First-principles data

Al<sub>2</sub>O<sub>3</sub> (amorphous, 7.2 surface OH per nm²), C atom (in a molecule with no bond to the surface; bonded to 2 F and C; one of 2 alike) of intact adsorbed hexafluorobutadiene, coverage = 0.90/nm2 by r2SCAN+rVV10 (remark: one small patch, and a learned potential made the glass; the surface is metastable, as it has a lower form) → shortest C-F bond distance 1.30 angstrom, maximum bond distance r<sub>max</sub>(C–F) 1.31 angstrom, bond distance R(C–C) 1.33 angstrom, vertical position with respect to the top non-H surface atom prior to adsorption 0.2 angstrom